Simulation summary

| Formula | Theory | Remark | Result |
|---|---|---|---|
| crystalline Ta₃NbC₄/a-HfO₂ stack, with 4.5 interfacial O atoms per nm² | r2SCAN with HSE06 band edges | a learned potential made the glass; doubtful | hole barrier 4.004 eV |
| rhombohedral LiPb (10-11)/tetragonal Nb₄N₅ (001) interface | r2SCAN+rVV10 | - | work of separation 1.52 J/m²; shortest distance across 2.00 Å; contact potential -0.37 eV |